First-principles data

Compound, Space group, Case, experiment, Method, Remark, Result
GaSb, Pa-3, -, -, PET-OMAD-S (machine-learned potential), -, volume 26.0 Å³/atom
KInClBr, P4mm, +2% biaxial strain in the (100) plane, -, GGA-PBEsol, -, volume 28.7 Å³/atom
Ge3Si3N8, R-3m, +2.4% uniaxial strain along [0001], -, HSE06@PBE, -, computed smallest direct gap 3.686 eV
ZrMoP, P-62m, "+1.6% biaxial strain in the (0001) plane, other dimensions held", -, CHGNet 0.3.0 (machine-learned potential), -, "energy relative to the unstrained cell 11.58 meV/atom; mean in-plane stress, positive in tension 7.085 GPa"
K5Cd2As3, I4/mmm, -, -, PET-OMat-S (machine-learned potential), without LO-TO splitting, top optical phonon 155 cm-1
EuSn3, P4/mmm, -, "EuSn3 (AuCu3 type, Pm-3m): formation enthalpy = -50.48 kcal/mol", SevenNet-l3i5 (machine-learned potential), -, energy of formation -0.48 eV/atom
In2GaAlSe6, R3, -1% uniaxial strain along [11-20], -, GGA-PBE, -, mean transverse strain 0.351 %
W2TiGeSi5, I4mm, +2% biaxial strain in the (001) plane, -, LDA, -, computed band gap 0.00 eV
TaMo, Cmmm, -, -, GGA-PBE, -, density 13.61 g/cm³; mean distance to the nearest neighbour 2.762 Å; lattice constant a 3.232 Å; lattice constant b 4.666 Å; lattice constant c 4.479 Å; mean distance from the Ta site to its 8 nearest neighbours 2.800 Å
K2BiSbTe4, C2/m, -, -, GGA-PBEsol, -, energy of formation -0.55 eV/atom
TiSi2C3, P63mc, -, -, GGA-PBEsol, doubtful, mean electronic relative permittivity 11.43; long-wavelength refractive index (mean over directions) 3.380
SrAl2SnO6, P4/mmm, -, -, rigid-ion Morse (force field), -, volume 10.4 Å³/atom
trigonal elemental selenium, P3_221, -3.6% biaxial strain in the (0001) plane, -, r²SCAN+rVV10, doubtful: it relaxed to a cell whose proportions differ from the given one's by over 8%, "energy relative to the unstrained cell 5.165 meV/atom; mean in-plane stress, positive in tension -0.925 GPa"
WSeTe, -, "nanosheet, +2% biaxial strain in its plane", -, GGA-PBEsol, -, mean distance to the nearest neighbour 2.606 Å; height between the outermost atoms 3.440 Å; shortest distance from W to its first shell of neighbours 2.553 Å; longest distance from W to its first shell of neighbours 2.713 Å
In3P2As, I-4m2, -0.8% biaxial strain in the (100) plane, -, GGA-PBEsol, doubtful: the gap is so narrow that the bands may be inverted, mean electron mass 0.02 m_e
CaCdGeP2, P6_3mc, +1% uniaxial strain along [11-20], -, SevenNet-l3i5 (machine-learned potential), -, lowest optical phonon at the zone centre (negative if imaginary) 21.07 cm⁻¹
Mo2Se3Te, Imm2, +0.75% biaxial strain in the (010) plane, -, PBE+D3(BJ), -, lattice constant a 3.358 Å; lattice constant b 26.00 Å; lattice constant c 5.805 Å; density 7.293 g/cm³; mean distance to the nearest neighbour 2.564 Å; shortest distance from Se to its first shell of neighbours 2.525 Å
Sc5AlN6, P-6m2, -, -, GGA-PBEsol, -, hole mass (harmonic mean over directions) 0.360 m_e; shear modulus (Hill average) 73.28 GPa; Young's modulus (Hill average) 192.8 GPa; Poisson's ratio (Hill average) 0.316
nevskite (bismuth monoselenide), -, -, -, PBE+D3(BJ), -, shear modulus (Hill average) 22.09 GPa; Young's modulus (Hill average) 56.38 GPa; elastic constant C11 81.23 GPa; elastic constant C12 29.48 GPa; elastic constant C13 29.70 GPa; elastic constant C33 48.89 GPa
TiSi2O6, C2, -1% uniaxial strain along [010], -, B3LYP, -, computed band gap 6.38 eV
GaBNSb, Pmm2, at 1.5 GPa, -, revPBE, -, density of states within about 0.2 eV of the Fermi level 0.223 states/eV per atom
Na2KS3, Amm2, +2.25% uniaxial strain along [100], -, GGA-PBE, -, "hole mass (harmonic mean over directions) 1.441 m_e; energy relative to the unstrained cell 1.123 meV/atom; uniaxial stress, positive in tension 0.723 GPa"
Ga2AlAs3, P3m1, -2.25% biaxial strain in the (0001) plane, -, LDA (VWN), -, mean electron mass 0.05 m_e
TiNbAl6, Cmmm, -1.5% uniaxial strain along [100], -, r²SCAN, -, volume 15.5 Å³/atom
Na6MgO4, P63mc, -, -, r²SCAN, -, computed smallest direct gap 2.658 eV
Cd3SSe2, I-4m2, -, -, GGA-PBE, -, volume 28.7 Å³/atom
CuMnSb, I-4m2, +2% uniaxial strain along [110], -, GGA-PBEsol, -, mean transverse strain -0.787 %
Ca2ZrTiO6, P4/mmm, -, -, GGA-PBEsol, without LO-TO splitting, top optical phonon 820 cm-1
Fe3CoB4, C222, -, -, GGA-PBEsol, -, volume 7.8 Å³/atom
AgPO2, P4mm, -, -, LDA, -, density of states within about 0.2 eV of the Fermi level 0.129 states/eV per atom
CuBiAsCl, R3m, -, -, PBE+D3(BJ), -, lattice constant a 3.892 Å; lattice constant c 24.37 Å; density 5.965 g/cm³; mean distance to the nearest neighbour 2.448 Å; shortest distance from As to its first shell of neighbours 2.343 Å; longest distance from As to its first shell of neighbours 2.343 Å
CoPt3GeSi3, Pm, +2% biaxial strain in the (010) plane, -, vdW-DF-cx, -, "density of states within about 0.2 eV of the Fermi level 0.297 states/eV per atom; energy relative to the unstrained cell 7.421 meV/atom; mean in-plane stress, positive in tension 3.927 GPa"